First-principles data

* In4GaB3Al2Sb10 (C2): DFT (r2SCAN) theoretical density 5.502 g/cm³, mean nearest-neighbour distance 2.488 Å, lattice parameter along the a axis 6.069 Å, b-axis lattice constant 30.34 Å, c-axis length 6.010 Å, conventional-cell β 90.06 °
* Nb2WMo3S6Se6 (P-62m): rev-vdW-DF2 theoretical density 6.250 g/cm³, mean nearest-neighbour distance 2.486 Å, lattice parameter along the a axis 5.698 Å, c-axis length 12.51 Å, average distance between W and its 6 nearest neighbours 2.426 Å, average distance between Nb and its 6 nearest neighbours 2.472 Å
* Cd4SeS3 (P-43m): DFT-PBEsol theoretical density 5.059 g/cm³, mean nearest-neighbour distance 2.544 Å, lattice parameter along the a axis 5.897 Å, average distance between S and its 4 nearest neighbours 2.534 Å, average distance between Se and its 4 nearest neighbours 2.615 Å
* LiCuHgI4 (P222): DFT-PBE theoretical density 5.035 g/cm³, mean nearest-neighbour distance 2.694 Å, lattice parameter along the a axis 6.296 Å, b-axis lattice constant 6.373 Å, c-axis length 6.400 Å, average distance between Cu and its 4 nearest neighbours 2.636 Å
* SnSiGeC3 (Cm): DFT-PBEsol theoretical density 5.566 g/cm³, mean nearest-neighbour distance 1.950 Å, lattice parameter along the a axis 5.708 Å, b-axis lattice constant 9.886 Å, c-axis length 8.104 Å, conventional-cell β 90.01 °
* Ta3SiGe5 (C2): DFT-PBEsol theoretical density 11.07 g/cm³, mean nearest-neighbour distance 2.624 Å, lattice parameter along the a axis 4.916 Å, b-axis lattice constant 8.507 Å, c-axis length 6.703 Å, conventional-cell β 90.08 °
* LaYAl2O6 (R32): DFT-PBEsol theoretical density 5.998 g/cm³, mean nearest-neighbour distance 1.983 Å, lattice parameter along the a axis 5.309 Å, c-axis length 12.85 Å, average distance between La and its 12 nearest neighbours 2.658 Å, average distance between Y and its 12 nearest neighbours 2.651 Å
* 3C-silicon carbide (F-43m): DFT-PBE theoretical density 3.156 g/cm³, mean nearest-neighbour distance 1.899 Å, average distance between C and its 4 nearest neighbours 1.899 Å, average distance between Si and its 4 nearest neighbours 1.899 Å [experiment: density = 3.22 g/cm³ (β, X-ray density)]
* Sc2Ti2O7 (C2/m): DFT (LDA) theoretical density 3.549 g/cm³, mean nearest-neighbour distance 1.859 Å, lattice parameter along the a axis 6.296 Å, b-axis lattice constant 8.772 Å, c-axis length 5.121 Å, conventional-cell β 100.0 °
* ZnCd3Te2Se2 (Cmm2): DFT (LDA) theoretical density 5.965 g/cm³, mean nearest-neighbour distance 2.553 Å, lattice parameter along the a axis 8.609 Å, b-axis lattice constant 8.672 Å, c-axis length 6.084 Å, average distance between Te and its 4 nearest neighbours 2.708 Å
* Ta2NbN5 (Cmc2_1): DFT-PBEsol theoretical density 8.597 g/cm³, mean nearest-neighbour distance 1.989 Å, lattice parameter along the a axis 3.876 Å, b-axis lattice constant 10.22 Å, c-axis length 10.24 Å, average distance between Ta and its 6 nearest neighbours 2.077 Å
* Mg2SiGeO6 (Cm): DFT-PBE theoretical density 4.089 g/cm³, mean nearest-neighbour distance 1.829 Å, lattice parameter along the a axis 11.04 Å, b-axis lattice constant 2.911 Å, c-axis length 6.436 Å, conventional-cell β 105.5 °
* Li2ZnCdAs2 (P-4m2): DFT-PBE theoretical density 4.872 g/cm³, mean nearest-neighbour distance 2.645 Å, average distance between Cd and its 4 nearest neighbours 2.726 Å, average distance between Zn and its 4 nearest neighbours 2.605 Å
* Li2Al2SeS3 (Pm): DFT-PBE theoretical density 2.366 g/cm³, mean nearest-neighbour distance 2.266 Å, lattice parameter along the a axis 6.684 Å, b-axis lattice constant 3.862 Å, c-axis length 6.971 Å, conventional-cell β 108.6 °
* Hf2ZrC2N (P2/m): DFT-PBEsol theoretical density 11.12 g/cm³, mean nearest-neighbour distance 2.275 Å, lattice parameter along the a axis 5.620 Å, b-axis lattice constant 3.247 Å, c-axis length 7.958 Å, conventional-cell β 90.02 °
* InScN2 (Pmmn): DFT (LDA) theoretical density 6.720 g/cm³, mean nearest-neighbour distance 2.222 Å, lattice parameter along the a axis 3.221 Å, b-axis lattice constant 4.534 Å, c-axis length 6.355 Å, average distance between In and its 6 nearest neighbours 2.294 Å
* Al3GaSbAs3 (R3m): DFT-PBEsol theoretical density 4.235 g/cm³, mean nearest-neighbour distance 2.494 Å, lattice parameter along the a axis 8.202 Å, c-axis length 10.04 Å, average distance between Sb and its 4 nearest neighbours 2.602 Å, average distance between As and its 4 nearest neighbours 2.482 Å
* MgZnSi2O6 (C2/c): DFT-PBEsol theoretical density 3.666 g/cm³, mean nearest-neighbour distance 1.702 Å, lattice parameter along the a axis 9.684 Å, b-axis lattice constant 9.123 Å, c-axis length 5.302 Å, conventional-cell β 110.7 °
* Mg2ZrO4 (I-42d): DFT-PBEsol theoretical density 3.574 g/cm³, mean nearest-neighbour distance 1.968 Å, lattice parameter along the a axis 7.242 Å, c-axis length 7.224 Å, average distance between Zr and its 4 nearest neighbours 1.972 Å
* VB2 (Cmmm): DFT-PBE theoretical density 5.094 g/cm³, mean nearest-neighbour distance 1.922 Å, average distance between V and its 12 nearest neighbours 2.303 Å [experiment: VB2 (hexagonal, P6/mmm): density = 5.1 g/cm³ (theoretical density)]
* MgZnS2 (Pmc2_1): DFT-PBE theoretical density 2.953 g/cm³, mean nearest-neighbour distance 2.385 Å, average distance between Zn and its 4 nearest neighbours 2.371 Å, average distance between Mg and its 4 nearest neighbours 2.455 Å
* Hg2ZnTe3 (Cc): DFT-PBEsol theoretical density 7.323 g/cm³, mean nearest-neighbour distance 2.693 Å, lattice parameter along the a axis 7.769 Å, b-axis lattice constant 13.51 Å, c-axis length 7.779 Å, conventional-cell β 109.3 °
* In2AlGaP4 (Cm): DFT-PBEsol theoretical density 4.119 g/cm³, mean nearest-neighbour distance 2.412 Å, lattice parameter along the a axis 13.84 Å, b-axis lattice constant 8.005 Å, c-axis length 6.555 Å, conventional-cell β 90.06 °
* MgZn2HgTe4 (I-42m): DFT-PBEsol theoretical density 5.855 g/cm³, mean nearest-neighbour distance 2.677 Å, lattice parameter along the a axis 6.221 Å, c-axis length 12.70 Å, average distance between Zn and its 4 nearest neighbours 2.641 Å, average distance between Hg and its 4 nearest neighbours 2.807 Å
* TaCo2Ni (R-3m): DFT (r2SCAN) theoretical density 12.51 g/cm³, mean nearest-neighbour distance 2.475 Å, lattice parameter along the a axis 5.139 Å, c-axis length 18.68 Å, average distance between Ta and its 12 nearest neighbours 2.579 Å
* SiGe3 (Cc): DFT-PBE theoretical density 4.879 g/cm³, mean nearest-neighbour distance 2.432 Å, lattice parameter along the a axis 9.791 Å, b-axis lattice constant 6.945 Å, c-axis length 6.942 Å, conventional-cell β 134.8 °
* AlIn3SbAs3 (R3m): DFT-PBEsol theoretical density 5.263 g/cm³, mean nearest-neighbour distance 2.571 Å, lattice parameter along the a axis 8.609 Å, c-axis length 10.59 Å, average distance between As and its 4 nearest neighbours 2.613 Å, average distance between Sb and its 4 nearest neighbours 2.731 Å
* Ge2BiSbTe2Se3 (Cm): DFT-PBEsol theoretical density 6.403 g/cm³, mean nearest-neighbour distance 2.710 Å, lattice parameter along the a axis 13.06 Å, b-axis lattice constant 5.762 Å, c-axis length 9.303 Å, conventional-cell β 134.2 °
* Si5GeN8 (I-4): DFT-PBEsol theoretical density 3.905 g/cm³, mean nearest-neighbour distance 1.749 Å, lattice parameter along the a axis 6.498 Å, c-axis length 6.547 Å, average distance between Ge and its 4 nearest neighbours 1.834 Å, average distance between Si and its 4 nearest neighbours 1.750 Å
* MgZn3Cd2O6 (Cm): DFT-PBE theoretical density 5.485 g/cm³, mean nearest-neighbour distance 2.029 Å, lattice parameter along the a axis 12.45 Å, b-axis lattice constant 3.389 Å, c-axis length 8.010 Å, conventional-cell β 104.2 °
* Al2PSb (Cm): DFT-PBE theoretical density 3.419 g/cm³, mean nearest-neighbour distance 2.464 Å, lattice parameter along the a axis 13.69 Å, b-axis lattice constant 4.143 Å, c-axis length 7.189 Å, conventional-cell β 100.1 °
* NaLiTaNbO6 (R3): DFT-PBEsol theoretical density 5.853 g/cm³, mean nearest-neighbour distance 1.969 Å, lattice parameter along the a axis 5.341 Å, c-axis length 13.77 Å, average distance between Li and its 6 nearest neighbours 2.211 Å, average distance between Na and its 6 nearest neighbours 2.408 Å